Computed values

compound & space group & theory & result \\
\hline
hexagonal NaNbS2 & #194 & PBE & effective mass of electrons 0.59 m_0 \\
orthorhombic MgCdV2O7 & #46 & PBE+U & net spin moment 0.00 μ_B/atom \\